Simulation summary

Formula & Symmetry & Case & Theory & Remark & Result & measured \\
\hline
ordered ZnS0.25Se0.375Te0.375 & Pm & biaxial ε∥ = -4.5%, (001) plane & GLLB-SC & - & mean electron effective mass 0.13 electron masses & - \\
Bi2Sb4Se6Te3 & - & sheet, +2.4% biaxial strain in its plane & PBE+D3(BJ) & - & mean electron effective mass 0.10 electron masses & - \\
Ge4 N4 O1 S1 & Cm & - & MACE-MPA-0 (machine-learned potential) & without LO-TO splitting & highest zone-center phonon frequency 758 cm⁻¹ & - \\
ordered PbZr0.5Ti0.5O3 & P4mm & -3% biaxial strain in (001), no Poisson relaxation & DFT (PBEsol) & doubtful & mean electron effective mass 0.76 electron masses & - \\
As1 Ga3 N2 & P3m1 & biaxial ε∥ = -1%, (0001) plane & PET-OMat-S (machine-learned potential) & - & volume 15.0 Å³ per atom & - \\
C2 Pb5 Si3 & Cm & - & PET-OMat-S (machine-learned potential) & - & lowest optical phonon at the zone centre (negative if imaginary) 10.33 cm⁻¹ & - \\
willemite-II Si3N4 & I-43d & -0.75% [111] uniaxial strain & HSE06@PBE & - & computed band gap 5.49 eV & unstrained Si3N4 (amorphous): band gap = 5.0 eV (stoichiometric) \\
C4 Mo3 Si2 Ti3 & P3m1 & biaxial ε∥ = +1.6%, (0001) plane & PET-OMAD-S (machine-learned potential) & - & energy relative to the unstrained cell 4.790 meV/atom; mean in-plane stress, positive in tension 3.993 GPa & - \\
Ge1 Hf1 Ni1 & F-43m & biaxial ε∥ = +2%, (001) plane & DFT (PBEsol) & without LO-TO splitting & highest zone-center phonon frequency 238 cm⁻¹ & - \\
Sb2 Se3 & Pnma & +1.5% [010] uniaxial strain & PBE+D3 & - & energy relative to the unstrained cell 1.215 meV/atom; uniaxial stress, positive in tension 0.910 GPa & - \\
Ba2 Bi1 Nb1 O6 & P4/mmm & under 7.5 GPa & DFT (r2SCAN) & - & density of states within about 0.2 eV of the Fermi level 0.129 states/eV per atom & - \\
ZrNb2H4 & I41/a & - & DFT (PBE) & - & density 6.778 g/cm³; mean distance to the nearest neighbour 1.988 Å; lattice constant a 5.746 Å; lattice constant c 8.341 Å; mean distance from the Nb site to its 4 nearest neighbours 1.982 Å & - \\
Mn1 S1 & P63/mmc & under 20 GPa & DFT (LDA) & - & density of states within about 0.2 eV of the Fermi level 0.388 states/eV per atom; mean Fermi velocity 2.776 10⁵ m/s; largest spin moment on one atom 2.547 μB & Mn1 S1 (α, Fm-3m) at ambient pressure: ordered moment = 5 μB (for Mn, 4.2 K) \\
Al2 As1 N1 & Cm & with the lattice vectors of Ga2NAs & DFT (r2SCAN) & - & density of states within about 0.4 eV of the Fermi level 0.034 states/eV per atom & - \\
Cu4 S4 Ti1 & I-42m & under 5 GPa & DFT (LDA) & - & volume 15.5 Å³ per atom & - \\
F5 Mn2 Rb1 & Imma & - & PBE+U & - & largest spin moment on one atom 4.670 μB & - \\